First-principles data

crystal & symmetry & case & functional & remark & result \\
\hline
Rh1 Ru1 & P-6m2 & (0001)-oriented surface & DFT (r2SCAN) & - & surface energy 2.53 J/m2 \\
Ag2 Ba1 Mn1 O8 V2 & P-3 & - & the RPA on the spins' coupling (on r2SCAN+U's orbitals) & too small to rank the orders & lead of parallel spins by the RPA 0.0 meV per magnetic atom \\
cupric hypophosphite & Pbca & - & r2SCAN+rVV10 & the magnetic order is undecided & largest atomic moment 0.72 μB; magnetisation 0.00 T; lead of parallel spins over the best other order 0.0 meV per magnetic atom \\
CaV2O(PO4)2 & Pnma & - & r2SCAN+U & the magnetic order is undecided & net moment 0.29 μB/atom \\
Ca1 Mo2 O4 & I-4m2 & - & hybrid DFT (HSE06) & - & net moment 0.00 μB/atom \\
Cd1 K4 P2 & R-3m & - & DFT (r2SCAN) & - & density 2.17 g/cm³; energy above competing phases -68 meV/atom; cohesive energy 2.08 eV/atom \\
Nb3 Te2 & I4/mmm & - & PBEsol+DMFT at 600 K with a fixed double counting & - & magnetic ions' share of the states at the poorer edge of the gap by DMFT, taken as 0 if there is no gap or a wide band sets it 0.00 % \\
Cr5Si & Cmmm & - & DFT-PBEsol & - & shear modulus 145 GPa; Young's modulus 368 GPa \\
YNi4O8 & R-3m & - & DFT (r2SCAN) & - & energy of formation -1.53 eV/atom \\
La1 N2 Th1 & R-3m & - & the RPA on the volume (on r2SCAN's orbitals) & - & volume by the RPA 17.78 Å³ per atom \\
Mg3PN & Pm-3m & - & hybrid DFT (HSE06) & - & computed least direct gap 2.50 eV \\
Zn2SeS & P-4m2 & - & hybrid DFT (HSE06) & - & computed band gap 2.68 eV \\